At the HSE06 hybrid DFT level, a complex of a substitutional germanium atom and a substitutional beryllium atom (GeC–BeC) in diamond (carbon) (charge -1, spin 1/2, about C3v symmetry, nucleus: C with 3 C at 1.51 to 1.52 Å and 1 Ge at 1.80 Å, 1.8 Å from the atom with the most spin, mean of 3 alike) shows a principal ¹³C hyperfine value (smallest in size) of 7.54 MHz, a principal ¹³C hyperfine value (middle in size) of 7.63 MHz, a principal ¹³C hyperfine value (largest in size) of 16.3 MHz and a core-polarization part of the isotropic ¹³C hyperfine coupling of -2.25 MHz.

According to DD-PBE0 on HSE06 geometries, manganese substituting for titanium (MnTi) in rutile titanium dioxide (charge 0, spin 3/2, about D2h symmetry, nucleus: Ti with 6 O at 1.93 to 1.99 Å, 2.93 Å from the atom with the most spin, mean of 2 alike) (remark: not checked against measurements) has a quadrupole coupling eQVzz/h of ⁴⁷Ti of -20.5 MHz.

According to HSE06 hybrid DFT, a complex of a fluorine interstitial and chlorine substituting for carbon (F_i–Cl_C) in 4H-silicon carbide [P6_3mc] (4H polytype, charge -1, spin 1/2, on the hexagonal site of C, about C1 symmetry, nucleus: Cl with 3 Si at 2.03 to 2.53 Å and 1 F at 2.20 Å, part of the defect, 2.53 Å from the atom with the most spin) has a net spin on the atom (in its Voronoi cell) of 0.024 electrons, a net s spin on the atom (in its PAW sphere) of 0.002 electrons, a net p spin on the atom (in its PAW sphere) of 0.008 electrons and a net d spin on the atom (in its PAW sphere) of 0.005 electrons.

According to HSE06-D3(BJ), the band of the Si-O stretch of OH bonded to Si (mixed with the motion of the slab's own bonds; the lower in wavenumber of 2 such; 3 modes per cell) on amorphous SiO2 with 4.1 OH per nm² (1.5 nm² cell) (remark: such values missed their lab check in r2SCAN+rVV10; one small patch, and a learned potential made the glass) has a harmonic wavenumber (intensity-weighted mean) of 937 cm-1.

At the PBEsol at r2SCAN's lattice level, a complex of aluminum substituting for silicon and aluminum substituting for silicon (AlSi–AlSi) in sinoite (disilicon dinitride oxide) (charge 0, C1 symmetry, local vibrational mode: the 2nd highest of 2, mainly a stretch of N-Al, in a phonon gap) (remark: its lab check passed, but had no case like this; may lie within the host's longitudinal optical band) shows a harmonic wavenumber of 815 cm-1.

According to HSE06 ΔSCF, an Al atom (bonded to 1 H at 1.67 Å and 4 O at 1.82 to 1.93 Å; bonded to the added H; 2.0 Å into the amorphous Al2O3 from the interface at the Ga face (0001) of GaN) at an O vacancy with added 2 H (charge 0; 0.7 Å into the amorphous Al2O3 from the interface at the Ga face (0001) of GaN) in a stack of Al2O3-on-GaN heterostructure with (0001) substrate orientation (remark: atoms' shifts narrowly missed their lab check; one small model of the interface; the glass has partly ordered; the frozen core made Al's shifts 12% off in test molecules) has a core-level Al 2p binding-energy shift (relative to the mean line inside the amorphous Al2O3 without the defect) of -0.45 eV.

At the r2SCAN meta-GGA level, a Ga atom (bonded to 4 O; 2.96 Å from the defect) at an O vacancy holding one H (charge -1; as H on metal; the missing O was bonded to 1 In and 2 Ga; nearest metals Ga at 1.7 Å, In at 1.9 Å, Ga at 2.1 Å, Ga at 3.1 Å and Ga at 3.6 Å) in In-Ga-O in the amorphous phase (In:Ga at. ratio 1:5) (remark: such values missed their lab check; a learned potential made the glass; metals trap two of the electrons, and in HSE06 such forms are almost never as stable as charge +1; the sign means little, as η is near 1) shows a quadrupole coupling C_Q of ⁷¹Ga of 15.3 MHz and a field-gradient asymmetry η of 0.95.

According to r2SCAN meta-GGA, substitutional Ru_Sc at the coincidence boundary between Al3Sc (111) and N-terminated wz-AlN (000-1) (interfacial solute density of one atom per 1.16 nm², 4:13 surface cells in coincidence at 13.9°, AlN side strained by 3.2% and 3.2%) (remark: this method missed its lab check; an idealized interface, with no sites tried inside the AlN; the fracture surfaces are metastable; the conductor would break within itself first) has a Rice-Wang change in the work of separation per solute atom (negative if embrittling) (solute on the Al3Sc fracture surface) of -0.36 eV and a change in the work of separation per area (solute on the Al3Sc fracture surface) of -0.05 J/m².

According to PW6B95-D3(BJ)//ωB97X-D3(BJ), an intermediate of the gas-phase ligand exchange MgCp2 + Al(CH3)3 → Mg(CH3)Cp + Al(CH3)2Cp (singlet, with both the reactant and the product bonds) (remark: not checked against measurements) has an enthalpy at 298 K relative to the separated reactants of -44.0 kJ/mol.

According to PBEsol (partly with r2SCAN force constants) + T-matrix and Boltzmann transport, As on Se's site in zinc-blende ZnSe [F-43m] (charge -1, no free-carrier scattering, 1e20 defects/cm³) (remark: the same calculation in r2SCAN missed its lab check on dopants that give free carriers; the defect's scattering is probably a little low; the change in the bonds probably reaches beyond the atoms calculated) has a mean phonon-defect scattering rate from the force-constant change alone (0.5 THz) of 0.0018 ns⁻¹, a mean phonon-defect scattering rate from the force-constant change alone (1 THz) of 0.080 ns⁻¹, a mean phonon-defect scattering rate from the force-constant change alone (1.5 THz) of 2.8 ns⁻¹, a mean phonon-defect scattering rate from the force-constant change alone (2 THz) of 20 ns⁻¹ and a mean phonon-defect scattering rate from the force-constant change alone (3 THz) of 11 ns⁻¹.

According to HSE06 hybrid DFT, a complex of yttrium substituting for germanium and phosphorus substituting for germanium (YGe–PGe) in alpha-quartz germanium dioxide [P3_121] (charge +1, spin 1/2, about C1 symmetry, nucleus: P with 4 O at 1.49 to 1.56 Å, part of the defect, 3.65 Å from the atom with the most spin) (remark: a lower, rearranged state exists) has a net spin on the atom (in its Voronoi cell) of 0.000 electrons.

According to B3LYP-D4/C-PCM, the second intermediate in the aqueous cleavage of the Si-O bond of Si(NH2)3-OSiH3 (a cluster model of silicon oxynitride) by HF with H3PO4 (3 further explicit waters, etchant at 1 mol/L, its parts already together, associative path; at this point: adduct) has a Si-O distance (bond to the leaving group) of 1.633 Å, a Si-F distance (new bond) of 1.637 Å and an angle between the new bond and the bond to the leaving group of 116 degrees.

At the DD-r2SCAN level, a complex of hafnium substituting for aluminum and germanium substituting for aluminum (HfAl–GeAl) in sapphire (alumina) (lowest formation energy configuration for each q) (remark: not checked against measurements) shows a relaxation volume (charge -2, Fermi level at the valence band top) of 28.0 Å³, a relaxation volume (charge -2, Fermi level at the conduction band bottom) of 11.9 Å³, a slope of the formation energy with tensile biaxial strain in the (001) plane (charge -2, Fermi level at the valence band top) of -1214 meV/% and a slope of the formation energy with tensile strain under uniaxial stress along [100] (charge -2, Fermi level at the valence band top) of -428 meV/%.

At the r2SCAN meta-GGA level, an H atom (of a hydroxyl; nearest O at 0.978 and 2.09 Å; its O has In at 2.11 Å (which has 5 O), Ga at 2.18 Å (5 O), In at 2.29 Å (5 O)) at interstitial H (charge -1; as a hydroxyl; nearest metals Ga at 2.5 Å, In at 2.6 Å, In at 2.7 Å, Ga at 2.8 Å and In at 3.5 Å) in In-Ga-O in the amorphous phase (In:Ga at. ratio 2:1) (remark: such values missed their lab check, which had only other elements; a learned potential made the glass; it may ionize in a larger cell; metals trap two of the electrons, and in HSE06 such forms are almost never as stable as charge +1) shows a quadrupole coupling C_Q of ²H of 0.256 MHz and a field-gradient asymmetry η of 0.05.

At the HSE06 hybrid DFT level, a complex of an oxygen-site vacancy and tantalum substituting for hafnium (VO–TaHf) in HfZrO4 (HZO) [Pc] (polar orthorhombic phase, Hf and Zr in alternate (001) planes, charge -2, spin 1/2, on the O site with 1 Hf and 2 Zr at a mean 2.11 Å, about C1 symmetry, nucleus: Zr with 6 O at 2.03 to 2.31 Å, 3.06 Å from the atom with the most spin) (remark: hardly checked against measurements for such a metal; the isotropic part is numerically unsure by about 3 MHz; the isotropic part lacks core polarization) shows a principal ⁹¹Zr hyperfine value (smallest in size) of -12.5 MHz, a principal ⁹¹Zr hyperfine value (middle in size) of -19.2 MHz and a principal ⁹¹Zr hyperfine value (largest in size) of -34.8 MHz.

At the rev-vdW-DF2 level, the band of the symmetric Hf-O stretch of O bonded to Hf and Si (mixed with the Si-O stretch of O bonded to Hf and Si; one mode per cell) at the reacting site after the step O-H* + O-HfCl3* → (O)2HfCl2* + HCl (earlier: HfCl4 binds at O-H and loses Cl as HCl) on Si(100)-(2×1):H,OH (one of each per dimer, OH at the same end of every dimer in a row) (cell area 1.2 nm²) (remark: the product may have lower forms) shows a harmonic wavenumber of 512 cm-1.

At the ωB97X-D3(BJ) level, the gas-phase conversion of NbF2I3 to NbFI4 via protonolysis by HI with release of HF shows a Nb-I distance (new bond in the first product) of 2.59 Å, a Nb-I Mayer bond order (new bond in the first product) of 1.25, a Hirshfeld charge on the Nb in the first product of 0.56 e, a H-F distance (new bond in the second product) of 0.93 Å and a H-F Mayer bond order (new bond in the second product) of 0.97.

According to optB88-vdW//rev-vdW-DF2, the formation of AlCl2* and Cl* from AlCl3* on the Al/Ni-terminated NiAl(110) slab with CH2CHCH2 preadsorbed at a surface density of 3.2 nm⁻² (surface cell area 0.94 nm²) (remark: the same calculation in rev-vdW-DF2 missed its lab check on clean surfaces' barriers; the surface itself rearranges) has an activation barrier from the adsorbed reactant of 0.53 eV and an energy of the transition state less that on the clean surface, both relative to the gas of -0.03 eV.

At the ωB97M-V/C-PCM//B3LYP-D4 level, the formation of Si(OH)2(ONH2)(SiH3) and H2 from NH2OH and SiH(OH)2(SiH3) in aqueous solution (undissociated species, c = 1 mol/L, pure H2O as implicit solvent only) (remark: checked against only a few measurements) shows a Gibbs energy of reaction at 25 °C of -84.3 kJ/mol.

At the rev-vdW-DF2 level, a single Mo-for-Si substitution 3.4 Å under the mixed Si–Ti termination of TiSi(210) (axes b < c < a) (remark: this method missed its lab check on pure metals) shows a substitution energy (Mo taken from solid Mo, Si returned to solid Si) of 2.70 eV and a segregation energy (from the like site 5.0 Å deep, negative if this site is favored) of -0.08 eV.

According to harmonic transition-state theory on optB88-vdW//rev-vdW-DF2, cyclo[CCHCHCHCH] ligand loss from Ti(cyclo[CCHCHCHCH])Cl3* to give TiCl3* and cyclo[CCHCHCHCH]* on Si/Ti-terminated Ti5Si3(0001) (remark: the same calculation in rev-vdW-DF2 missed its lab check on barriers; the program warned about an electronic state) has a log10 of the backward rate constant in s⁻¹ (300 °C, per site at unit coverages) of 5.2.

According to HSE06 on r2SCAN geometries, an In atom (bonded to 6 O; 2.80 Å from the defect) at interstitial H (charge +1; as a hydroxyl; nearest metals Zn at 2.4 Å, Zn at 2.4 Å, Zn at 2.5 Å, Zn at 2.6 Å and In at 2.8 Å) in amorphous In-Zn oxide (In:Zn = 1:2) (remark: such values missed their lab check, which had only other elements; a learned potential made the glass) has a quadrupole coupling C_Q of ¹¹⁵In of 132 MHz.

According to r2SCAN meta-GGA, an O atom (bonded to 1 In and 2 Zn; 3.84 Å from the defect) at an O vacancy (charge +2; the missing O was bonded to 2 In and 1 Zn; nearest metals Zn at 2.1 Å, In at 2.4 Å, In at 2.8 Å, Zn at 3.1 Å and Zn at 3.1 Å) in amorphous In-Ga-Zn oxide (In:Ga:Zn = 2:1:3) (remark: not checked against measurements; a learned potential made the glass; includes a lasting rearrangement of the glass; without the cell's charged background, about 0.2 eV higher per unit of positive charge; with the core hole its sign may differ) has an initial-state O 1s binding-energy shift (relative to its element's mean in the defect-free film) of -0.27 eV and an initial-state O 1s binding-energy shift (relative to the same atom without the defect) of -0.18 eV.

At the RPBE ΔSCF on r2SCAN+rVV10 geometries level, a Cl atom (bonded to W) of intact adsorbed WOCl4 on bare Rh(111) (coverage 1.01 per nm²) (remark: not checked against measurements; partly dissociated, with a bond stretched by over 18%; at best metastable, as a reacted form is lower; a charge-transfer final state, so the main line may lie higher) shows a core-level Cl 2p3/2 binding-energy shift (relative to Cl bonded to W in gaseous WOCl4, after adding the adsorbate-free surface's work function) of -2.85 eV.

According to TASK, a •N≡Si2Ga dangling bond with the N replaced by O, near the interface of Si3N4 on polar-face Al0.25Ga0.75N (amorphous Si3N4 on Al0.25Ga0.75N(0001) (metal polarity), interface 1, 1.4 Å into the Si3N4) (remark: one site in one model; the defect moves or rebonds away from this site; its depth differs with its charge; the same calculation in HSE06 missed its lab check) has a transition level above valence band of Al0.25Ga0.75N (0/-2) of 3.50 eV.

According to r2SCAN+rVV10, Cd-doped wurtzite ZnO with Cd on 8.33% of cation sites (single-domain (0001) epitaxial film, 0% biaxial strain, alloy modeled by one Zn44Cd4O48 SQS) (remark: not checked against measurements) has a piezoelectric constant e33 of 1.37 C/m², a piezoelectric constant e31 of -0.68 C/m², a piezoelectric constant e15 of -0.54 C/m² and a piezoelectric constant e31,f of a clamped film of -1.44 C/m².

According to PBEsol (partly with r2SCAN force constants) + T-matrix, a hydrogen interstitial (H_i) in periclase (magnesium oxide) (charge state -1) (remark: not checked against measurements; the defect's scattering is probably a little low; a charged defect's resonance can depend on the cell's size) has a lowest resonant phonon-scattering frequency (sharp or broad, from the scattering phase shifts) of 6.4 THz.

At the TASK level, a missing Ge atom close to the SiO2/Ge(001) heterointerface (0.8 Å into the Ge from interface 1, at a site bonded to 2 Ge + 2 O) (remark: one site in one model; a nearby site is lower; a lower state of another sort isn't counted; includes a wider rearrangement of the stack; the carrier is trapped on other atoms nearby; not converged with the cell's size; the same calculation in HSE06 missed its lab check) shows an effective correlation energy U (charge -1) of 0.42 eV.

At the r2SCAN+rVV10 level, the etch step *RuCl2 + *Cl → RuCl3(g) (the Ru is an adatom, and takes Cl from the terrace) on Ru(10-10) with 1.1×10¹⁴ Cl/cm² on its terrace (0.92 nm² surface cell) (remark: its electronic state is in doubt; r2SCAN+rVV10's magnetism here may be an artefact; the open-shell product is less sure) shows a zero-point correction to the reaction energy (to the separated products) of -0.03 eV.

According to r2SCAN meta-GGA, F on O's site next to Ge on Y's site in cubic Y2O3 [Ia-3] (in its lowest form at each charge) (remark: not checked against measurements) has a lowest principal value of the elastic dipole (positive if it expands the crystal) (charge +2, Fermi level at the valence band top) of -9.9 eV, a middle principal value of the elastic dipole (positive if it expands the crystal) (charge +2, Fermi level at the valence band top) of -9.4 eV and a highest principal value of the elastic dipole (positive if it expands the crystal) (charge +2, Fermi level at the valence band top) of -5.9 eV.

At the rev-vdW-DF2//r2SCAN+rVV10 level, the ligand transfer F* + Ga(NMe2)3 → NMe2* + GaF(NMe2)2, which hands NMe2 to a top Mg atom (originally bonded to 5 F) on MgF2 (110) surface (1.58 nm² surface cell) (remark: r2SCAN+rVV10 missed its lab check on barriers; a higher saddle may lie on the way; a lower path may exist) shows an activation barrier (from the adsorbed state) of 1.82 eV, a transition-state energy (relative to the separated reactants) of -0.04 eV, a reverse barrier (from the adsorbed products) of 0.09 eV and an overall barrier (largest rise from any state to a later one, desorption included) of 3.60 eV.

At the r2SCAN on HSE06 geometries level, Hf on La's site next to Y on La's site in hexagonal La2O3 [P-3m1] (charge 0, spin 1/2, about C1 symmetry) shows a net spin on all the Hf atoms of 0.00 electrons, a net spin on all the La atoms of 0.50 electrons, a net spin on all the O atoms of 0.43 electrons and a net spin on all the Y atoms of 0.06 electrons.